Computed values

Task: estimate the optB86b-vdW result for boron phosphide stacked AbA Ac on WSSe whose S, W and Se planes run from the bottom up (anion positions in capital letters, lowest plane first, strained to remove the lattice mismatch) (remark: not checked against measurements; sensitive to the choice of valence shells).
Answer: total energy relative to AbA Ba stacking 28.18 meV per unit cell and spacing of the atomic planes bounding the van der Waals gap 3.777 Å